DFT results

Crystal, Case, Method, Remark, Ionization energy [eV]
HfTiS2Se2, "freestanding sheet, biaxial in-plane strain ε = +6%", PBE, doubtful, 6.05
InSe, "sheet, -0.5% biaxial strain in its plane", HSE06, -, 6.48
WS2 (tungsten sulfide), "freestanding sheet, uniaxial strain of +0.8% in the sheet plane, transverse to the shortest primitive vector", PBE, -, 5.70
SnPbSSe, sheet, HSE06@PBE, doubtful, 4.85
W3MoSe8 (tungsten molybdenum selenide), freestanding sheet, PBEsol, -, 5.19
PtS2 (platinum sulfide), "freestanding sheet, in the unit cell of PtSe2", HSE06, -, 6.78
CdI2 (cadmium iodide), freestanding sheet, PBE+D3(BJ), -, 6.30
CdTeMoO6, "freestanding sheet, uniaxial strain of +3% in the sheet plane, transverse to the shortest primitive vector", PBEsol, -, 8.05
GaTe, "sheet, -0.75% biaxial strain in its plane", PBE+D3(BJ), -, 5.34
Pt3SeS5, "sheet, +2.25% biaxial strain in its plane", HSE06@PBE, doubtful, 6.84
ScBiSb2S6, sheet, r2SCAN, doubtful, 6.44
MoS2 (molybdenum sulfide), "freestanding sheet, biaxial in-plane strain ε = -1.6%", PBEsol, -, 5.86
GeSnS4, freestanding sheet, PBE, -, 6.48
WMoS2Se2, "freestanding sheet, biaxial in-plane strain ε = +1.6%", PBEsol, -, 5.59
SnS (tin sulfide), "freestanding sheet, uniaxial strain εxx = +1.6%, x ∥ shortest lattice vector", PBEsol, "doubtful: the k-points may have missed a band edge, or a crossing of bands", 4.51
WMoSe4 (tungsten molybdenum selenide), freestanding sheet, r2SCAN, -, 5.45
MgCdCl4 (magnesium cadmium chloride), "freestanding sheet, uniaxial strain of +2% in the sheet plane, transverse to the shortest primitive vector", HSE06, -, 8.80
Sn2SSe, freestanding sheet, PBE, -, 4.47
ZrSSe, "freestanding sheet, biaxial in-plane strain ε = +1%", optB88-vdW, doubtful, 6.12
CdSn5O6 (cadmium tin oxide), freestanding sheet, PBEsol, doubtful, 5.23
Hf2SnS6 (hafnium tin sulfide), "freestanding sheet, in the unit cell of Hf2TiS6", rev-vdW-DF2, -, 6.41
GeSe, freestanding sheet, HSE06@PBE, -, 4.36
BiSbTe3, sheet, HSE06@PBE, -, 5.42
BiSbSeTe2, "freestanding sheet, uniaxial strain of +3% in the sheet plane, transverse to the shortest primitive vector", PBE0@PBE, -, 5.79